Pd₂CuIn₃ in P4/mmm, no. 123 | r²SCAN-L | density of states within about 0.4 eV of the Fermi level: 0.299 states/eV per atom
MgY2Pd3Al4 in P-4m2, Cu substituting for Pd (8-fold site), 1 in 12 | DFT (PBEsol) | density of states within about 0.4 eV of the Fermi level: 0.584 states/eV per atom
1T-SiTe₂ in P3̄m1, no. 164 | rVV10 (remark: doubtful) | density of states within about 0.4 eV of the Fermi level: 0.514 states/eV per atom
Sn₂Si₄CGe₅ in R3, no. 146 | rVV10 | density of states within about 0.4 eV of the Fermi level: 0.148 states/eV per atom
Ti₄W₄C₅ in R3m, no. 160, B dopant on a C site (B_C) (site 2 of 3), on 1 of 10 sublattice sites | DFT (r2SCAN) | density of states within about 0.4 eV of the Fermi level: 0.428 states/eV per atom
Sc₄CSeS in Imma, no. 74 | DFT (PBEsol) | density of states within about 0.4 eV of the Fermi level: 0.580 states/eV per atom
MgIrO₄ in P2₁/c, no. 14, neutral O interstitial (Oᵢ), 24-atom simulation cell | DFT (LDA) | density of states within about 0.4 eV of the Fermi level: 0.620 states/eV per atom
MoAl₄ in Cm, no. 8 | rev-vdW-DF2 | density of states within about 0.4 eV of the Fermi level: 0.366 states/eV per atom